{"formula": "Mg5PdAl", "sg": "P4/mmm", "xc": "DFT (PBEsol)", "lowest optical phonon at the zone centre (negative if imaginary) [cm⁻¹]": 122.6, "resistivity from phonons at 300 K (in the basal plane) [μΩ cm]": 6.343, "resistivity from phonons at 300 K (along c) [μΩ cm]": 7.897, "electron-phonon coupling constant λ": 0.243, "electrons' mean free path at 300 K [nm]": 19.75}
{"formula": "CsAgH3", "sg": "I4/mmm, #139", "xc": "DFT (PBEsol)", "lowest optical phonon at the zone centre (negative if imaginary) [cm⁻¹]": 41.56}
{"formula": "HfSe2 (hafnium diselenide)", "sg": "R-3m, #166", "case": "at 2 GPa", "xc": "r2SCAN+D3(BJ)", "lowest optical phonon at the zone centre (negative if imaginary) [cm⁻¹]": 108.2}
{"formula": "CdZnGeSe4", "sg": "I-4, #82", "case": "under uniaxial strain of +2.4% in the [100] direction, other dimensions fixed", "xc": "DFT (r2SCAN)", "lowest optical phonon at the zone centre (negative if imaginary) [cm⁻¹]": 64.03}
{"formula": "CdZnS2", "sg": "Pmn21, #31", "case": "at the lattice parameters of HgZnS2", "xc": "DFT (r2SCAN)", "lowest optical phonon at the zone centre (negative if imaginary) [cm⁻¹]": 49.43}
{"formula": "KNaAg2Se2", "sg": "P-3m1, #164", "xc": "PET-MAD-S 1.6 (machine-learned potential)", "lowest optical phonon at the zone centre (negative if imaginary) [cm⁻¹]": 44.02}
{"formula": "MgZn7S4Se4", "sg": "P3m1", "xc": "DFT (PBEsol)", "lowest optical phonon at the zone centre (negative if imaginary) [cm⁻¹]": 25.74, "mean electronic relative permittivity": 6.401, "mean lattice thermal conductivity at 300 K [W/(m K)]": 9.825, "lattice thermal conductivity across the c axis at 300 K [W/(m K)]": 11.13, "lattice thermal conductivity along the c axis at 300 K [W/(m K)]": 7.218, "mean lattice thermal conductivity at 300 K with a single isotope of each element [W/(m K)]": 10.22}
{"formula": "ZnSb2Se", "sg": "R3m, #160", "case": "at the lattice parameters of ZnSb2Te", "xc": "PET-OMAD-S+D3(BJ) (machine-learned potential)", "lowest optical phonon at the zone centre (negative if imaginary) [cm⁻¹]": 33.26}
{"formula": "Rb2PdO2", "sg": "Cmc21, #36", "case": "at the lattice parameters of K2PdO2", "xc": "MACE-MPA-0 (machine-learned potential)", "lowest optical phonon at the zone centre (negative if imaginary) [cm⁻¹]": 17.44}
{"formula": "delafossite YCuO2", "sg": "R-3m", "xc": "r2SCAN+D3(BJ)-ATM", "lowest optical phonon at the zone centre (negative if imaginary) [cm⁻¹]": 126.7, "mean electronic relative permittivity": 4.647, "long-wavelength refractive index (mean over directions)": 2.156, "birefringence (extraordinary less ordinary index)": -0.159}
{"formula": "Hf2ZrSSe5", "sg": "Cm, #8", "case": "under biaxial strain of -1% in the (001) plane", "xc": "MACE-MPA-0+D3(BJ) (machine-learned potential)", "lowest optical phonon at the zone centre (negative if imaginary) [cm⁻¹]": 53.61}
{"formula": "LuZr3N4", "sg": "Pm-3m, #221", "xc": "DFT (LDA)", "lowest optical phonon at the zone centre (negative if imaginary) [cm⁻¹]": 175.2}